Simulation summary

Crystal  Space group  Case  Functional  Remark  Result  expt.
SnGeO3  Amm2  -  DFT (PBEsol)  doubtful: it includes the strain energy of another functional's geometry  E_f -1.32 eV per atom  -
Ta5MoC3N3  Imm2  -  PET-OMat-S (machine-learned potential)  -  Hill shear modulus 160.5 GPa; Hill-averaged Young's modulus 406.6 GPa; ν_H 0.267; isotropic aggregate V_P 6.292 km/s; polycrystalline transverse sound velocity 3.549 km/s; θ_D from the mean sound velocity 517.5 K  -
GaAl3N4  P-4m2  -1.2% biaxial strain in the (110) plane  r2SCAN meta-GGA  without LO-TO splitting  maximum zone-center phonon frequency (no LO-TO splitting) 845 cm^-1  -
Li2PdH4  I4/mmm  -  PET-OMAD-S (machine-learned potential)  -  min. optical phonon freq. at Γ (imag. as negative) 242.9 cm^-1  -
CaCoNiAs2  I-4m2  -  MACE-MPA-0 (machine-learned potential)  -  cell volume per atom 16.6 Å3/atom  -
GeBiSbTe4  R3m  -  MACE-MPA-0 (machine-learned potential)  without LO-TO splitting  maximum zone-center phonon frequency (no LO-TO splitting) 147 cm^-1  -
Y3C2I  P-3m1  -  DFT (PBEsol)  -  E_f -0.75 eV per atom  -
InScAl2O6  P2_1/c  -  optB86b-vdW  -  calculated band gap E_g 1.95 eV  -
alpha-cristobalite SiO2  P41212  -2% uniaxial strain along [110]  DFT (PBE)  -  calculated band gap E_g 5.54 eV  unstrained SiO2 (amorphous, fused silica): band gap = 9.0 eV (298 K)
Sr2TiTaO6  P4/mmm  sheared by +0.75% between the [110] and [001] axes  PET-OMat-S (machine-learned potential)  -  strain energy E_s 0.183 meV per atom; σ_shear 0.585 GPa  -
Pb2Si3C5  R3m  -  DFT (PBEsol)  -  cell volume per atom 13.2 Å3/atom  -
LiV2OF7  Cm  -  PBE+U  -  maximum atom-resolved spin moment 1.030 Bohr magnetons  -